First-principles data

Within B2GP-PLYP-D3(BJ)//ωB97X-D3(BJ), the gas-phase dissociative ionization e⁻ + GaMeF → GaF + CH3⁺ + 2 e⁻ (remark: not checked against measurements) is found to have a thermochemical threshold energy at 0 K of 10.48 eV.
Within r2SCAN-D4//ωB97X-D3(BJ), the gas-phase ion-pair formation e⁻ + SnCl2(NMe3) → SnCl2⁻ + NMe3⁺ + e⁻ (remark: not checked against measurements) is found to have a thermochemical threshold energy at 0 K of 6.97 eV.